* gaseous WH2Cl2, name: dichlorodihydridotungsten: ωB97M-V//ωB97X-D3(BJ) spin multiplicity of the ground state 3